Simulation summary

formula & functional & remark & defect segregation energy with respect to bulk IrAl (negative = bound) [eV] \\
\hline
vacancy-mediated diffusion of substitutional Nb paired with a vacancy on the Al sublattice along the Σ3 (112)[1$\bar{1}$0] symmetric tilt boundary of CsCl-type IrAl & PBEsol & not checked against measurements & -0.51 \\